Compound, Functional, Remark, Result
Ba0.5Pb0.5ZrO3/Ba0.5Sr0.5Hf0.75Sn0.25O3 on Ba0.5Sr0.5Hf0.75Sn0.25O3(001), a dielectric-dependent hybrid + SOC, this method failed a lab check: barrier for electrons, conduction-band edge of Ba0.5Sr0.5Hf0.75Sn0.25O3 above that of Ba0.5Pb0.5ZrO3 1.179 eV
AlAs1−xSbx (x = 0.125)/InxGa1−xAs (x = 0.25) heterostructure on a (001) GaAs substrate, HSE06 + SOC, -, conduction-band edge of In0.25Ga0.75As above that of AlAs0.875Sb0.125 -0.297 eV; valence-band edge of AlAs0.875Sb0.125 above that of In0.25Ga0.75As -0.378 eV; calculated band gap E_g of AlAs0.875Sb0.125 1.624 eV; calculated band gap E_g of In0.25Ga0.75As 0.950 eV
BaxSr1−xZrO3 (x = 0.5)/SrSnO3 heterostructure on a (001) Ba0.5Sr0.5ZrO3 substrate, a dielectric-dependent hybrid + SOC, this method failed a lab check: barrier for electrons, conduction-band edge of SrSnO3 above that of Ba0.5Sr0.5ZrO3 -1.816 eV
β-AlGaO3/β-Al1.5In0.5O3 on β-Ga2O3(001), a dielectric-dependent hybrid + SOC, -, conduction-band edge of β-Al1.5In0.5O3 above that of β-AlGaO3 -0.080 eV; calculated band gap E_g of β-AlGaO3 6.044 eV; calculated band gap E_g of β-Al1.5In0.5O3 6.107 eV
Hg0.125Zn0.875Se/ZnSe on GaAs(001), HSE06 + SOC, -, conduction-band edge of ZnSe above that of Hg0.125Zn0.875Se 0.317 eV; valence-band edge of Hg0.125Zn0.875Se above that of ZnSe 0.154 eV; calculated band gap E_g of Hg0.125Zn0.875Se 1.847 eV; calculated band gap E_g of ZnSe 2.318 eV
Si1−xGex (x = 0.375)/Si1−xGex (x = 0.1875) heterostructure on a (001) Ge substrate, HSE06 + SOC, -, conduction-band edge of Si0.8125Ge0.1875 above that of Si0.625Ge0.375 -0.171 eV; valence-band edge of Si0.625Ge0.375 above that of Si0.8125Ge0.1875 0.082 eV; calculated band gap E_g of Si0.625Ge0.375 0.602 eV; calculated band gap E_g of Si0.8125Ge0.1875 0.513 eV
GaP/AlAs1−xPx (x = 0.5) heterostructure on a (001) GaP substrate, HSE06 + SOC, -, conduction-band edge of AlAs0.5P0.5 above that of GaP -0.565 eV; valence-band edge of GaP above that of AlAs0.5P0.5 0.199 eV; calculated band gap E_g of GaP 2.218 eV; calculated band gap E_g of AlAs0.5P0.5 1.852 eV
AlAs1−xPx (x = 0.0625)/AlxGa1−xAs (x = 0.25) heterostructure on a (001) Al0.25Ga0.75As substrate, HSE06 + SOC, -, conduction-band edge of Al0.25Ga0.75As above that of AlAs0.9375P0.0625 0.103 eV; valence-band edge of AlAs0.9375P0.0625 above that of Al0.25Ga0.75As -0.468 eV; calculated band gap E_g of AlAs0.9375P0.0625 1.985 eV; calculated band gap E_g of Al0.25Ga0.75As 1.620 eV